Computed values

ordered InP₀.₅Sb₀.₅ (Ima2, no. 46), V_Sb⁰ defect (site 2 of 2), 32-atom supercell, referenced to the pure elements
functional: r²SCAN
formation energy: 1.9 eV

LaCo₄B (P6/mmm, no. 191), Ba_La defect (20-fold site), 1 in every 6 substituted
functional: SOGGA
remark: doubtful: it includes the strain energy of another functional's geometry
substitution energy: 2.1 eV

VCu₃O₆(100) surface (Cmc2₁, no. 36), 7.9 Å thin film
functional: GGA-PBEsol
remark: doubtful
work function: 6.6 eV

CrPd2O6 (C2/m), sheet, 3 layers
functional: HSE
magnetic moment: 0.2 μB per atom

YLu₃Ni₁₆Cd₄ (P4̄3m, no. 215)
functional: r²SCAN
computed band gap: 0.0 eV

NaCa₂NTe (C2/m, no. 12)
functional: AM05
remark: doubtful: the gap is so narrow that the bands may be crossed or inverted
computed band gap: 0.1 eV

MgIn₂SnO₆ (R3, no. 146), V_Sn⁰ defect, 40-atom simulation cell
functional: PBEsol+SOC
net spin moment of the cell: 3.999 μB
largest spin moment on one atom: 0.508 μB
largest orbital moment on one atom, in size: 0.002 μB

BaPt₂Ga₂ (P4/nmm, no. 129)
functional: GGA-PBEsol
density of states within about 0.4 eV of the Fermi level: 0.537 states/eV per atom

CaPtGeSi₂(100) surface (I4mm, no. 107), 12.8 Å thin film
functional: r²SCAN+SOC
density of states within about 0.2 eV of the Fermi level: 0.332 states/eV per atom

ZrTi₂Nb₃Ni₉ (P1, no. 1)
functional: HSE
density of states within about 0.4 eV of the Fermi level: 0.638 states/eV per atom

MgLaRhSi2 (I-4m2), (100) surface, 10.3 Å film
functional: r²SCAN
density of states within about 0.2 eV of the Fermi level: 0.563 states/eV per atom

KLi6TaO6 (R-3m), neutral Ta vacancy, 56-atom cell
functional: GGA-PBEsol
net spin moment of the cell: 5 μB
largest spin moment on one atom: 0.602 μB

ScPt₂Si₂(100) surface (P4/nmm, no. 129), 5.8 Å thin film
functional: PET-OMat-S (machine-learned potential)
surface energy: 1.4 J/m²

NbCr6Sn5Ge (P-6m2)
functional: SCAN
remark: doubtful: it includes the strain energy of another functional's geometry
formation energy: 0.2 eV per atom

Ag₂CdSiSSe₃ (Cm, no. 8), Sb_Cd defect, 1 in every 4 substituted
functional: optB88-vdW
remark: doubtful
net spin moment of the cell: 0.258 μB
largest spin moment on one atom: 0.065 μB

InGaBAs₃ (Imm2, no. 44), P_As defect (next to 2 B), 1 in every 15 substituted
functional: r²SCAN
substitution energy: -0.1 eV

SrGeF, slab cut parallel to the (112̄0) plane, ~8 Å thick, indexed on the ordered crystal's axes, outermost Ge replaced by Pb
functional: HSEsol
computed band gap: 0.5 eV

Ca₂CrTaO₆ (C2/m, no. 12), Ti_Cr defect, 1 in every 4 substituted
functional: r²SCAN
remark: not the ground state
lattice constant a: 9.455 Å
lattice constant b: 5.483 Å
lattice constant c: 5.498 Å
mean distance from the doped site to its 6 nearest neighbours: 2.003 Å
change in volume per atom: 0.799 %

La3Cu (Imm2), (100) surface, 7.2 Å film
functional: HISS
work function: 2.9 eV

Au₄Ag₃In₂ (C2/m, no. 12)
functional: GGA-PBEsol
volume: 18 Å³ per atom

Li₂BaSrSb₂ (P3̄m1, no. 164), Sr_Li⁰ defect, 24-atom supercell, referenced to the pure elements
functional: DFT-LDA
remark: doubtful: it includes the strain energy of another functional's geometry
formation energy: 0.8 eV

Hg₂Zn₂SeTe₃ (P4̄m2, no. 115), As_Te defect (next to 2 Hg and 2 Zn), 1 in every 12 substituted
functional: vdW-DF3-opt1
remark: doubtful: it includes the strain energy of another functional's geometry
substitution energy: 0.7 eV

LaRuRhAs2 (I-4m2), neutral Rh vacancy, 25-atom cell
functional: GGA-PBEsol
density of states within about 0.4 eV of the Fermi level: 0.552 states/eV per atom

ZrCoPt₂ (I4/mmm, no. 139)
functional: r²SCAN+rVV10
formation energy: -0.8 eV per atom

Ge3Se2Te (P3m1), S substituting for Se (site 2 of 2), 1 in 8
functional: r²SCAN+rVV10
substitution energy: -0.1 eV

CaSn2Te3 (P-3m1), (11-20) surface, 6.7 Å film
functional: r²SCAN
ionization energy: 4.3 eV

FeB(100) surface (Cmcm, no. 63), 8.5 Å thin film
functional: DFT-LDA
remark: doubtful: it includes the strain energy of another functional's geometry
surface energy: 4.1 J/m²

MgScNO (P4/mmm), Cd substituting for Sc, 1 in 8
functional: MACE-MPA-0 (machine-learned potential)
substitution energy: 5.1 eV

Si (Ia3̄, no. 206), Mo_Si defect, 1 in every 64 substituted
functional: PET-OMat-S (machine-learned potential)
substitution energy: 1.9 eV

Pm2O3 (P-3m1), neutral O vacancy (6-fold site), 30-atom cell
functional: GGA-PBEsol
remark: 4f levels left out
computed widest gap near the Fermi level: 2.667 eV
computed gap between filled and empty levels: 0.743 eV

CsK₂YI₆ (R3, no. 146), Cs_K⁰ defect (site 1 of 2), 30-atom simulation cell
functional: GGA-PBEsol
computed widest gap near the Fermi level: 3.321 eV
computed gap between filled and empty levels: 3.321 eV

Pt₂CuAl (P4/mmm, no. 123), Sb_Al defect, 1 in every 8 substituted
functional: GGA-PBEsol
density of states within about 0.4 eV of the Fermi level: 0.231 states/eV per atom